the gas-phase dissociative electron attachment e⁻ + PtCl2(tmeda) → PtCl(tmeda)⁻ (rearranged) + Cl, tmeda: tetramethylethylenediamine by PBE0-D3(BJ)//ωB97X-D3(BJ) (remark: not checked against measurements) -> 0 K thermochemical threshold energy 3.06 eV
the gas-phase dissociative ionization e⁻ + LaPhCl2 → LaPhCl + Cl⁺ + 2 e⁻ by B2GP-PLYP-D3(BJ)//ωB97X-D3(BJ) (remark: not checked against measurements) -> 0 K thermochemical threshold energy 18.21 eV
gas-phase ion-pair formation e⁻ + TaCl2(NMe2) → TaCl2⁻ + NMe2⁺ (rearranged) + e⁻ by CCSD(T)//ωB97X-D3(BJ) (remark: not checked against measurements; a ground state's spin is unsure) -> 0 K thermochemical threshold energy 8.21 eV
gas-phase dissociative ionization e⁻ + VHEt3 → VHEt2⁺ (rearranged) + C2H5 + 2 e⁻ by ωB97M-V//ωB97X-D3(BJ) (remark: not checked against measurements; unsure, as CCSD(T) disagrees; a ground state's spin is unsure) -> 0 K thermochemical threshold energy 8.30 eV
gas-phase dissociative ionization e⁻ + SbMe2(NHtBu) → SbMe2 + NHtBu⁺ (rearranged) + 2 e⁻ by r²SCAN-D4//ωB97X-D3(BJ) (remark: not checked against measurements) -> 0 K thermochemical threshold energy 7.36 eV
gas-phase electron-impact loss of the hmds ligand as a rearranged cation from MoCl₅(hmds), leaving neutral MoCl₅ with 2 e⁻ in the final state, hmds: bis(trimethylsilyl)amido by ωB97M-V//ωB97X-D3(BJ) (remark: not checked against measurements) -> 0 K thermochemical threshold energy 6.90 eV
gas-phase dissociative ionization e⁻ + GaMe(OtBu) → GaMe⁺ + OtBu + 2 e⁻ by CCSD(T)//ωB97X-D3(BJ) (remark: not checked against measurements) -> 0 K thermochemical threshold energy 10.35 eV
gas-phase dissociative ionization e⁻ + In(NH2)(NHtBu)2 → In(NHtBu)2 + NH2⁺ + 2 e⁻ by r²SCAN-D4//ωB97X-D3(BJ) (remark: not checked against measurements) -> 0 K thermochemical threshold energy 13.79 eV
gas-phase ion-pair formation e⁻ + Zr(NCO)(NMe2)3 → Zr(NCO)(NMe2)2⁻ + NMe2⁺ (rearranged) + e⁻ by PBE0-D3(BJ)//ωB97X-D3(BJ) (remark: not checked against measurements) -> 0 K thermochemical threshold energy 9.24 eV
gas-phase dissociative electron attachment e⁻ + CoCl2(NCMe) → CoCl(NCMe)⁻ (rearranged) + Cl, NCMe: acetonitrile by B2GP-PLYP-D3(BJ)//ωB97X-D3(BJ) (remark: not checked against measurements) -> 0 K thermochemical threshold energy 2.32 eV
the gas-phase dissociative ionization e⁻ + SeCl(OtBu) → SeCl⁺ + OtBu + 2 e⁻ by CCSD(T)//ωB97X-D3(BJ) (remark: not checked against measurements) -> 0 K thermochemical threshold energy 11.83 eV
the gas-phase dissociative ionization e⁻ + CrCpF → CrF + Cp⁺ + 2 e⁻ by B2GP-PLYP-D3(BJ)//ωB97X-D3(BJ) (remark: not checked against measurements) -> 0 K thermochemical threshold energy 11.47 eV
InCl₂(hfac) + e⁻ → InCl₂ + hfac⁻ (gas-phase DEA), hfac: hexafluoroacetylacetonato by B2GP-PLYP-D3(BJ)//ωB97X-D3(BJ) (remark: not checked against measurements) -> 0 K thermochemical threshold energy -0.21 eV
gas-phase dissociative ionization e⁻ + CrCp(CO)(NO) → CrCp(CO) + NO⁺ + 2 e⁻ by r²SCAN-D4//ωB97X-D3(BJ) (remark: not checked against measurements) -> 0 K thermochemical threshold energy 12.04 eV
gas-phase dissociative ionization e⁻ + Sc(OH)(OEt)2 → Sc(OH)(OEt)⁺ + OEt + 2 e⁻ by ωB97M-V//ωB97X-D3(BJ) (remark: not checked against measurements; a structure keeps a stray imaginary mode) -> 0 K thermochemical threshold energy 10.58 eV
gas-phase dissociative electron attachment e⁻ + Fe(CO)4(NMe3) → Fe(CO)4⁻ + NMe3 by ωB97M-V//ωB97X-D3(BJ) (remark: not checked against measurements; the double hybrid and the other functionals disagree) -> 0 K thermochemical threshold energy -0.90 eV
the gas-phase dissociative electron attachment e⁻ + WCl5(NMe3) → WCl5⁻ + NMe3 by B2GP-PLYP-D3(BJ)//ωB97X-D3(BJ) (remark: not checked against measurements) -> 0 K thermochemical threshold energy -2.05 eV
gas-phase dissociative electron attachment e⁻ + GaCl2(iPr-amd) → GaCl2 + iPr-amd⁻, iPr-amd: N,N'-diisopropylacetamidinato by B2GP-PLYP-D3(BJ)//ωB97X-D3(BJ) (remark: not checked against measurements) -> 0 K thermochemical threshold energy 2.53 eV
the gas-phase dissociative electron attachment e⁻ + AlMe3(AsH3) → AlMe2(AsH3)⁻ (as loosely held pieces) + CH3 by ωB97M-V//ωB97X-D3(BJ) (remark: not checked against measurements) -> 0 K thermochemical threshold energy 2.87 eV
gas-phase dissociative electron attachment e⁻ + Cr(CO)5(CNMe) → Cr(CO)5⁻ + CNMe, CNMe: methyl isocyanide by ωB97M-V//ωB97X-D3(BJ) (remark: not checked against measurements) -> 0 K thermochemical threshold energy -0.08 eV
dissociative electron attachment to gas-phase Cr(CO)₄(OH₂) producing Cr(CO)₃(OH₂)⁻ and CO by r²SCAN-D4//ωB97X-D3(BJ) (remark: not checked against measurements; the double hybrid and the other functionals disagree; a ground state's spin is unsure) -> 0 K thermochemical threshold energy 0.74 eV
the gas-phase dissociative ionization e⁻ + TePhCl → TePh⁺ + Cl + 2 e⁻ by CCSD(T)//ωB97X-D3(BJ) (remark: not checked against measurements) -> 0 K thermochemical threshold energy 10.53 eV
gas-phase dissociative ionization e⁻ + P(NEt2)2(OH) → P(NEt2)2 + OH⁺ + 2 e⁻ by B2GP-PLYP-D3(BJ)//ωB97X-D3(BJ) (remark: not checked against measurements) -> 0 K thermochemical threshold energy 16.99 eV
gas-phase dissociative ionization e⁻ + Pt(OH)(dmap) → Pt(OH) + dmap⁺ (rearranged) + 2 e⁻, dmap: 1-dimethylamino-2-propoxo by B2GP-PLYP-D3(BJ)//ωB97X-D3(BJ) (remark: not checked against measurements) -> 0 K thermochemical threshold energy 8.56 eV
the gas-phase dissociative ionization e⁻ + AsMe2(OSiMe3) → AsMe(OSiMe3)⁺ + CH3 + 2 e⁻ by CCSD(T)//ωB97X-D3(BJ) (remark: not checked against measurements) -> 0 K thermochemical threshold energy 9.84 eV
gas-phase dissociative ionization e⁻ + YCl2(OSiMe3) → YCl2⁺ + OSiMe3 + 2 e⁻ by CCSD(T)//ωB97X-D3(BJ) (remark: not checked against measurements) -> 0 K thermochemical threshold energy 12.60 eV
gas-phase dissociative ionization e⁻ + NbF5(NMe3) → NbF4(NMe3) + F⁺ + 2 e⁻ by r²SCAN-D4//ωB97X-D3(BJ) (remark: not checked against measurements) -> 0 K thermochemical threshold energy 23.15 eV
gas-phase dissociative electron attachment e⁻ + MgPhCl → MgPh + Cl⁻ by PBE0-D3(BJ)//ωB97X-D3(BJ) (remark: not checked against measurements) -> 0 K thermochemical threshold energy 1.17 eV
gas-phase dissociative electron attachment e⁻ + Ge(NH2)(dmamp) → Ge(NH2)⁻ + dmamp, dmamp: 1-dimethylamino-2-methyl-2-propoxo by PBE0-D3(BJ)//ωB97X-D3(BJ) (remark: not checked against measurements) -> 0 K thermochemical threshold energy 3.64 eV
gas-phase dissociative electron attachment e⁻ + MoCl5(OSiMe3) → MoCl5 + OSiMe3⁻ by B2GP-PLYP-D3(BJ)//ωB97X-D3(BJ) (remark: not checked against measurements) -> 0 K thermochemical threshold energy 0.07 eV
gas-phase dissociative ionization e⁻ + SbMe2(NiPr2) → SbMe2⁺ + NiPr2 + 2 e⁻ by B2GP-PLYP-D3(BJ)//ωB97X-D3(BJ) (remark: not checked against measurements) -> 0 K thermochemical threshold energy 9.70 eV
gas-phase dissociative ionization e⁻ + ScH(iPr)2 → Sc(iPr)2⁺ (rearranged) + H + 2 e⁻ by CCSD(T)//ωB97X-D3(BJ) (remark: not checked against measurements) -> 0 K thermochemical threshold energy 8.15 eV